Compound; Space group; System; Method; Result
WReS2Se2; P3m1; -; PBE+D3(BJ); "density 8.939 g/cc; average distance from each atom to its closest neighbor 2.443 Å; unit-cell edge length a 3.188 Å; unit-cell parameter c 12.50 Å; avg. NN distance at the W site (6 neighbors) 2.469 Å"
cassiterite (SnO2); -; (110) in-plane biaxial strain of -1.2%; rigid-ion Morse (force field); "strain energy 5.716 meV per atom; mean in-plane normal stress in the tension-positive convention -6.546 GPa"
SnReSe4; P-6m2; -; DFT-LDA; cell volume per atom 21.4 Å^3/atom
GeSi3; R3m; (0001) in-plane biaxial strain of +2.4%; GFN1-xTB (tight binding); wavenumber of the lowest-lying optical phonon at the Brillouin zone centre (negative if imaginary) 80.11 cm⁻¹